According to PBEsol+SOC, the (100) surface of YbCr2Si2 (I4/mmm) (3.7 Å film) (remark: 4f moments left out) has a magnetic moment of 0.0 Bohr magnetons per atom.

At the r2SCAN+SOC level, a Br_{Se} center (site 3 of 3) in Ti₅Se₈ (C2/m) (substituted fraction x = 1/16) (remark: doubtful: it includes the strain energy of another functional's geometry) shows a substitution energy of 0.3 eV.

At the PBEsol level, a (010) slab of SnZnSc (Pnma) (8.6 Å thin film) shows an E_surf of 1.1 J/m2.

At the PBEsol level, a Rh_{Co} center in inverse Heusler CoFe₂Si (substituted fraction x = 1/8) shows an electronic DOS in a window of about ±0.4 eV centered on the Fermi energy of 0.582 states/eV per atom, a spin polarization near the Fermi level of 2.07 %, a total spin moment per cell of 38.98 μ_B and a largest atomic spin magnetic moment of 2.657 μ_B.

At the PBEsol level, Al₁₂CuCo (Cmmm) shows an electronic DOS in a window of about ±0.4 eV centered on the Fermi energy of 0.393 states/eV per atom and an alloy formation enthalpy from the I4/mmm parent compounds CuAl₆ and CoAl₆ of 5.913 meV per atom.

According to HSE12s, a (110) slab of Cr₃V₅ (P4/mmm) (8.2 Å thin film) has an electronic DOS in a window of about ±0.2 eV centered on the Fermi energy of 0.668 states/eV per atom.

According to r2SCAN, the (110) surface of HfTi2AlN (Cmcm) (11.9 Å film) has an average distance from each atom to its closest neighbor of 2.210 Å, a vertical distance between the film's topmost and bottommost nuclei of 10.70 Å and a shortest interatomic distance d_min of 1.921 Å.

At the DD-RSH-CAM level, Ag₂BeSiSe₄ (I4̄) shows a calculated band gap of 2.6 eV.

According to SOGGA, an Ag_{Ru} center in Ru₂LaBaGe₂ (P4mm) (substituted fraction x = 1/8) has an electronic DOS in a window of about ±0.4 eV centered on the Fermi energy of 0.702 states/eV per atom.

At the PET-MAD-S 1.6 (machine-learned potential) level, an In_{Zn} center in Zn₂Au₂LaBa (P3̄m1) (substituted fraction x = 1/8) shows a substitution energy of -0.3 eV.

At the MACE-MPA-0 (machine-learned potential) level, HfZrMo4O16 (C2) shows a GH of 36.39 GPa, a Hill-averaged Young's modulus of 96.93 GPa, a highest zone-center phonon frequency of the computed cell of 1007 cm^-1, an alloy formation enthalpy from the C2/c parent compounds HfMo₂O₈ and ZrMo₂O₈ of 0.188 meV per atom, a Poisson's ratio (Hill) of 0.332 and a polycrystalline longitudinal sound velocity of 5.373 km s⁻¹.

According to HSE06, a (112̄0) slab of Pt₆Ba₂GeAs (R3̄m) (6.7 Å thin film) has an electronic DOS in a window of about ±0.2 eV centered on the Fermi energy of 0.375 states/eV per atom.

At the r2SCAN+D3(BJ) level, CrS₂ (R3m) shows a hole effective mass mh* harmonically averaged over directions of 1.485 mₑ.

At the PBEsol level, CaLaPd2As2 (P-3m1) shows an electronic DOS in a window of about ±0.4 eV centered on the Fermi energy of 0.367 states/eV per atom.

At the PET-OMAD-S (machine-learned potential) level, AlGaAg₂Y (P4/nmm) (remark: without LO-TO splitting) shows an ω_max(Γ) of 294 cm^-1.

According to LDA, the (110) surface of Sc3NiZn2 (P4/mmm) (4.6 Å film) (remark: doubtful: it includes the strain energy of another functional's geometry) has an E_surf of 1.7 J/m2.

At the optB86b-vdW level, 4Hb-TaSe2 (P63/mmc) shows an electronic DOS in a window of about ±0.4 eV centered on the Fermi energy of 0.554 states/eV per atom.

At the SevenNet-l3i5+D3(BJ) (machine-learned potential) level, a (110) slab of GaCuRhTa (F4̄3m) (4.3 Å thin film) shows an E_surf of 1.9 J/m2.

According to r2SCAN+SOC, the (10-10) surface of La2Cu6P3 (P-62m) (6.2 Å film) (remark: doubtful: it includes the strain energy of another functional's geometry) has an E_surf of 1.0 J/m2.

At the r2SCAN+rVV10 level, a Te_{Sn}× center in SnSbTe₃ (P1̄) (30-atom host supercell) shows an average outward displacement of the defect's nearest neighbors of -0.001 Å and a maximum atomic displacement in the host lattice of 0.040 Å.

According to HSE06, a Si_{Ge} center in SnYb₂Ge₂ (P4/mbm) (substituted fraction x = 1/12) has an electronic DOS in a window of about ±0.4 eV centered on the Fermi energy of 0.350 states/eV per atom.

According to r2SCAN, In3Te2 (C2/m) has a calculated band gap of 0.0 eV.

According to PBEsol, a v_{V}× center (site 1 of 5) in Al₃MnV₁₂ (Pmmm) (32-atom supercell, referenced to the pure elements) has a formation energy of 3.3 eV.

According to r2SCAN, a (010) slab of In₂Cs₂As₂O (C2/m) (10.8 Å thin film) has an electron affinity of 2.8 eV.